RPBE-D3//r2SCAN+rVV10 run on MoF6 adsorbed on amine-functionalized monoclinic HfO2(001) with bridging NH2 and bridging OH at 3.8 and 3.8 per nm², respectively, coverage 0.95 per nm², reacted: split into MoF5 (on O) and F (on Hf), 1 Mo-F bond opened (remark: not checked against measurements; the surface is metastable, as it has a lower form; other products may be lower) finished: reactive adsorption energy from the gas (negative if exothermic) = -2.35 eV
HSE06 on r2SCAN geometries run on gallium zinc oxide (amorphous, 5 Ga per 1 Zn), Ga atom (with a share of the trapped electrons; neighbours O at 1.87, 1.91 and 1.97 Å; nearest metal Ga at 2.40 Å; 1.56 Å from the defect) at an O vacancy holding one H (charge -1; as H on metal; the missing O was bonded to 3 Ga; nearest metals Ga at 1.6 Å, Ga at 1.7 Å, Ga at 2.1 Å, Ga at 3.2 Å and Ga at 3.6 Å) (remark: such values missed their lab check; a learned potential made the glass; metals trap two of the electrons) finished: quadrupole coupling C_Q of ⁷¹Ga = -33.0 MHz, field-gradient asymmetry η = 0.71